{"compound": "amorphous InGaZnO4 (cooled at 3 K/ps)", "system": "O atom (bonded to 3 In and 1 Ga; 2.94 Å from the defect) at an O vacancy (charge +2; the missing O was bonded to 1 In, 1 Ga and 2 Zn; nearest metals Zn at 2.1 Å, Zn at 2.3 Å, In at 2.5 Å, Zn at 3.0 Å and Ga at 3.1 Å)", "method": "LAK on r2SCAN geometries", "remark": "such values missed their lab check; a learned potential made the glass; includes a lasting rearrangement of the glass", "quadrupole coupling C_Q of ¹⁷O [MHz]": 3.11}